| formula | space group | case | functional | remark | result |
|---|---|---|---|---|---|
| KSrSb | P4/nmm | - | DFT-LDA | - | volume per atom 40.4 Å^3/atom |
| Mn4FeGa | C2/m | - | DFT (PBEsol) | doubtful | a 7.958 Å; cell length b 3.583 Å; c-axis lattice parameter 5.041 Å; volumetric mass density 8.441 g cm⁻³; average nearest-neighbor distance 2.447 Å; conventional unit-cell parameter β 109.0 degrees |
| Cu<sub>4</sub>NiSn | C2 | - | DFT-LDA | doubtful: it includes the strain energy of another functional's geometry | enthalpy of formation 0.00 eV/atom |
| Si<sub>6</sub>H<sub>14</sub>O<sub>5</sub> | C2 | 3 GPa | optB88-vdW | doubtful | directional harmonic mean hole mass ⟨1/m<sub>h</sub>*⟩⁻¹ 2.106 mₑ |
| ScAg<sub>5</sub>As | P4/mmm | -1% (001) biaxial strain | r2SCAN meta-GGA | - | a 4.235 Å; c-axis lattice parameter 7.482 Å; volumetric mass density 8.156 g cm⁻³; average nearest-neighbor distance 2.781 Å; shortest center-to-vertex distance in the Sc coordination polyhedron 2.940 Å; distance from scandium to the furthest atom in its first coordination sphere 2.995 Å |
| Mo2V2STe7 | P3m1 | -0.5% uniaxial strain along [0001] | TASK | - | electronic density of states near the Fermi level (within about 0.4 eV) 0.312 states/eV per atom; spin polarization near the Fermi level 25.78 %; largest on-site spin moment 1.627 Bohr magnetons |
| TaMoCo<sub>5</sub>Ru | P4/mmm | - | MACE-MPA-0 (machine-learned potential) | - | polycrystalline shear modulus in the Voigt-Reuss-Hill approximation 121.6 GPa; Young's modulus (Voigt–Reuss–Hill average) 312.6 GPa; single-crystal elastic constant C11 355.6 GPa; single-crystal elastic constant C12 192.4 GPa; single-crystal elastic constant C13 179.5 GPa; single-crystal elastic constant C33 372.5 GPa |
| Sc<sub>3</sub>InO<sub>6</sub> | R3 | - | TM | doubtful | directional harmonic mean hole mass ⟨1/m<sub>h</sub>*⟩⁻¹ 2.353 mₑ |
| WInO<sub>4</sub> | P-3m1 | -3% biaxial strain in (10-10), no Poisson relaxation | r2SCAN meta-GGA | doubtful | directional harmonic mean hole mass ⟨1/m<sub>h</sub>*⟩⁻¹ 4.528 mₑ |
| Ti<sub>8</sub>Fe<sub>6</sub>IrPt | I4/mmm | - | r2SCAN meta-GGA | - | electronic density of states near the Fermi level (within about 0.4 eV) 0.705 states/eV per atom; polycrystalline shear modulus in the Voigt-Reuss-Hill approximation 85.01 GPa; Young's modulus (Voigt–Reuss–Hill average) 224.6 GPa; single-crystal elastic constant C11 308.7 GPa; single-crystal elastic constant C12 146.5 GPa; single-crystal elastic constant C13 168.4 GPa |
| AuSn4InSb4 | P2 | at 3 GPa | DFT (PBEsol) | - | a 6.511 Å; cell length b 6.420 Å; c-axis lattice parameter 6.530 Å; volumetric mass density 8.370 g cm⁻³; average nearest-neighbor distance 2.888 Å; shortest center-to-vertex distance in the Au coordination polyhedron 2.852 Å |
| WMo<sub>3</sub>S<sub>4</sub>Se<sub>2</sub>Te<sub>2</sub> | P3m1 | ordered P3m1 structure with 4% unlike-atom pairs | mBEEF | doubtful: it includes the strain energy of another functional's geometry | relative energy taking the P3m1 atomic ordering with 0% unlike-species pairs as zero 0.305 meV per atom |